compound  system  theory  remark  thermodynamic transition level ε(+1/0) relative to the valence band maximum of amorphous Si3N4 [eV]  thermodynamic transition level ε(0/-1) relative to the valence band maximum of amorphous Si3N4 [eV]
nitrogen vacancy with S added, close to the interface between SiO2 and Si3N4  1.1 Å from interface 1 on the amorphous SiO2 side  HSE06  one site in one model; a metastable level; this method missed its lab check  2.75  2.59